Q: What does ωB97M-V//ωB97X-D3(BJ) give for bond cleavage in isolated Bi(SH)3⁻ giving Bi(SH)2 + SH⁻ (remark: not checked against measurements)?
A: The dissociation energy at 0 K is 1.52 eV.